First-principles data

When a neutral Te atom on Si's site in Si(001)-(2×1):H at an in-plane strain of −1.5% (surface cell area 2.29 nm²) is calculated with HSE06-D3(BJ)//r²SCAN+rVV10 (remark: r2SCAN+rVV10 missed its lab check; its electronic state is in doubt), the segregation energy from the ninth atomic layer to the top atomic layer, with that site's H released to the gas as ½ H2, negative if favourable is -1.61 eV.